- CaPtSiGe2 (space group No. 107), lanthanum atom occupying a calcium lattice site, 10% La: DFT (r2SCAN) (remark: doubtful: the k-mesh, or the interpolation on it, may be too coarse) a 4.403 Å, cell parameter along the c axis 9.832 Å
- BaAl4S7 (space group No. 31), phosphorus atom occupying a sulfur lattice site (site 3 of 4), 1 in 14: r2SCAN+rVV10 total spin moment per cell 1 μB, maximum spin magnetic moment on a single atom 0.424 μB
- Li2MgZnN2 (space group No. 160), neutral zinc antisite on the nitrogen site (next to 4 Li, 3 Mg and 1 Zn), 24-atom cell: TASK (remark: doubtful: the moment doesn't fit the electron count, so bands are partly filled on this k-mesh) total spin moment per cell 1.751 μB, maximum spin magnetic moment on a single atom 0.383 μB
- LiTaCoGa(110) (space group No. 216), 4.1 Å film: DFT (r2SCAN) γ_surf 2.02 J m-2